Computed values

Formula; Symmetry; Theory; Result
Rb2UI6; P21/c; r2SCAN+U; "energy above hull 0.0 meV/atom; density 4.50 g/cm³"
trigonal SnGe2Se3; P3m1; r2SCAN+rVV10; energy of formation -0.3 eV per atom
La2PtCuGe2; P-6m2; r2SCAN meta-GGA; "reflectance (450 nm) 37 %; reflectance (550 nm) 35 %; reflectance (633 nm) 54 %; reflectance (650 nm) 55 %"
orthorhombic potassium tungsten fluoride KWF6; Immm; HSE06 hybrid DFT; calculated band gap 2.0 eV